First-principles data

1. AlN, pair made of a Si atom occupying an Al lattice site and a Zr atom occupying an Al lattice site (Si_Al–Zr_Al), charge 0, spin 1, about C1 symmetry, nucleus: Al with 4 N at 1.89 to 1.94 Å, 2.8 Å from the atom with the most spin: HSE06 e²qQ/h of ²⁷Al 3.73 MHz, electric field gradient asymmetry parameter 0.48, atomic spin population (Voronoi partitioning) 0.120 electrons, p-orbital spin population in the atom's PAW sphere 0.012 electrons, d contribution to the site's PAW-sphere spin magnetisation 0.018 electrons
2. theta-Al2O3 in C2/m, N on O's site next to interstitial H, charge -1, spin 1/2, on the O site with 3 Al at a mean 1.83 Å, about Cs symmetry, nucleus: Al with 6 O at 1.82 to 2.01 Å, 4.1 Å from the atom with the most spin, mean of 2 alike: DD-PBE0 on HSE06 geometries (remark: this charge is never the stable one) e²qQ/h of ²⁷Al -4.20 MHz, atomic spin population (Voronoi partitioning) 0.006 electrons